crystal & space group & method & calculated E$_{gap}$ [eV] \\
\hline
TaVCO & P-6m2 & LAK & 0.00 \\